First-principles data

crystal & symmetry & theory & onset energy of fast electron-initiated impact ionization (G0W0) [eV] & one-shot GW lifetime of electrons 15 eV above the bottom of the conduction band [fs] & one-shot GW band gap adopted for the impact-ionization rate calculation [eV] \\
\hline
Mg$_2$SnGeP$_4$ & I-4 & G0W0 from r2SCAN & 5 & 0.45 & 2.46 \\